We ran rev-vdW-DF2//r2SCAN+rVV10 on the reaction C5H14NSi* → CH3* + C4H11NSi* at a full inhibitor layer of (dimethylamino)trimethylsilane (bound by SiMe3(NMe2) → SiC5H14N* + ½ H2; 2.0 per nm²) on clean Co(0001) (1.47 nm² periodic slab model) (remark: r2SCAN+rVV10 missed its lab check on layers' densities and losses) and found that its activation barrier is 0.93 eV.
When the reaction C8H20NSi* → CH2* + C7H18NSi* at a full inhibitor layer of (tert-butyl)(dimethylamino)dimethylsilane (bound by SiMe2(tBu)(NMe2) → SiC8H20N* + ½ H2; 1.9 per nm²) on clean Ru(0001) (1.57 nm² periodic slab model) is calculated with RPBE//r2SCAN+rVV10 (remark: r2SCAN+rVV10 missed its lab check on layers' densities and losses; other bonds change too), the activation barrier is 0.68 eV.
When the reaction Ru(cymene)(chd·H)* + H2 → RuH(cymene)(chd·H)* + H* (with that H on an atom that held the fragment) on β-Si3N4(0001) with 6.0 OH and 6.0 NH per nm², carrying the product of O-H* + Ru(cymene)(chd) → O-Ru(cymene)(chd·H)* (1.50 nm² cell) is calculated with ωB97M-V//r2SCAN+rVV10 (remark: not checked against measurements; a lower path may exist; the slab has a lower form), the activation barrier (from the adsorbed state) is 1.29 eV and the transition-state energy (relative to the separated reactants) is 1.18 eV.
When the reaction F* + Hf(MeCp)2Me(OMe) → OMe* + Hf(MeCp)2MeF (Hf(MeCp)2Me(OMe) = methoxo(methyl)bis(methylcyclopentadienyl)hafnium) on a-HfO2 with 6.7 F/nm² (1.19 nm² periodic slab model) is calculated with HSE06-D3(BJ)//r2SCAN+rVV10 (remark: r2SCAN+rVV10 missed its lab check on barriers; one patch of a glass that a learned potential made; the saddle may be that of another motion; the slab has a lower form), the activation barrier (from the adsorbed state) is 1.01 eV and the transition-state energy (relative to the separated reactants) is -1.19 eV.
When the reaction HfCp(NMe2)3 → C11H22HfN3* + H* (by C-H scission; HfCp(NMe2)3 = (cyclopentadienyl)tris(dimethylamido)hafnium) on clean Cu(100) (1.01 nm² periodic slab model) is calculated with rev-vdW-DF2//r2SCAN+rVV10 (remark: r2SCAN+rVV10 missed its lab check on barriers; crowded by its periodic images; the adsorbed molecule has a nearly broken bond), the activation barrier (from the adsorbed state) is 1.20 eV.
We ran rev-vdW-DF2//r2SCAN+rVV10 on the reaction CH3O3S* + H2 → MeSO3H + H* at a full inhibitor layer of methanesulfonic acid (bound by MeSO3H → CH3SO3* + ½ H2; 5.6 per nm²) on bare TiN(100) (1.78 nm² cell) (remark: r2SCAN+rVV10 missed its lab check on layers' densities and losses) and found that its activation barrier (from the adsorbed state) is 2.62 eV, its transition-state energy (relative to the separated reactants) is 2.56 eV, its reaction energy (from the separated reactants to the adsorbed products) is 2.04 eV, its reaction energy (from the separated reactants to the separated products) is 3.03 eV and its desorption energy of the gaseous product is 1.00 eV.
We ran RPBE//r2SCAN+rVV10 on the reaction Ru(dmbd)(CO)3 → C9H9O3Ru* + H* (by C-H scission, on the surface's metal atoms; Ru(dmbd)(CO)3 = tricarbonyl(2,3-dimethylbutadiene)ruthenium) on bare cubic TaN(100), distorted (1.54 nm² cell) (remark: r2SCAN+rVV10 missed its lab check on barriers; a structure isn't fully relaxed; includes a rearrangement of the surface; its electronic state is in doubt; other bonds change too; the adsorbed molecule has a nearly broken bond; the ideal slab's distortion is peculiar to this cell) and found that its activation barrier (from the adsorbed state) is 1.21 eV.
When the reaction O-[C6H11]* + MoCl5 → O-MoCl4* + [C6H11]Cl* at a full inhibitor layer of 3-hexyne (bound by hexyne + H* → C6H11*; 2.8 per nm²) on OH-terminated wz-CoO(0001), 5.7 bridge-bonded OH per nm², a model for cobalt's native oxide (1.40 nm² periodic slab model) is calculated with HSE06-D3(BJ)//r2SCAN+rVV10 (remark: not checked against measurements; a higher saddle may lie on the way; an unconfirmed saddle; its electronic state is in doubt; other bonds change too; the adsorbed precursor is ionized, so this holds only at about one per cell), the activation barrier (from the adsorbed state) is 2.25 eV.
We ran r2SCAN+rVV10 on the reaction Hf(NEtMe)4 → Hf(NEtMe)3* + NEtMe* (opening one of the surface's Si-O bonds; Hf(NEtMe)4 = tetrakis(ethylmethylamido)hafnium) on amorphous SiO2 with 4.1 Si-CH3 per nm² (1.45 nm² cell) (remark: this method missed its lab check on barriers; a lower path may exist; may include the release of crowding strain; one patch of a glass that a learned potential made; the saddle covers only part of the step; the slab may have a lower form) and found that its activation barrier (from the adsorbed state) is 1.61 eV and its transition-state energy (relative to the separated reactants) is 0.75 eV.
When the reaction Mo(PhEt)(PhEt·H)* + H2 → MoH(PhEt)* + PhEt·H2 on amorphous Ta2O5 with 4.7 OH per nm², carrying the product of O-H* + Mo(PhEt)2 → O-Mo(PhEt)(PhEt·H)* (1.27 nm² cell) is calculated with r2SCAN+rVV10 (remark: not checked against measurements; a lower path may exist; a structure isn't fully relaxed; includes a rearrangement of the surface; one patch of a glass that a learned potential made; the precursor's own reaction is doubtful; the reference surface isn't in its lowest form; the saddle may be that of another motion; the slab has a lower form; the surface rearranged as it relaxed), the activation barrier (from the adsorbed state) is 1.05 eV.
We ran r2SCAN+rVV10 on the reaction HfCp2Me2 → Hf(C5H5)2Me* + Me* (HfCp2Me2 = bis(cyclopentadienyl)dimethylhafnium) on bare Mo(110) (1.12 nm² cell) (remark: this method missed its lab check on barriers; a higher saddle may lie on the way; a lower path may exist; other bonds change too; the adsorbed molecule has a nearly broken bond) and found that its activation barrier (from the adsorbed state) is 0.00 eV.
When the reaction Hf(MeCp)2Me2 → C14H19Hf* + H* (by C-H scission; Hf(MeCp)2Me2 = dimethylbis(methylcyclopentadienyl)hafnium) at a full inhibitor layer of acetic acid (bound by AcOH → C2H3O2* + ½ H2; 7.4 per nm²), less one molecule per cell, on clean W(110) (1.48 nm² periodic slab model) is calculated with rev-vdW-DF2//r2SCAN+rVV10 (remark: not checked against measurements; its electronic state is in doubt), the activation barrier (from the adsorbed state) is 2.75 eV.